Task: estimate the HSE06 result for a Cr-for-As substitution in AsCu₃S₄ (space group I-42m, no. 121) (substituted fraction x = 1/4).
Answer: total magnetization of the cell 1.171 μ_B and largest atomic spin magnetic moment 2.263 μ_B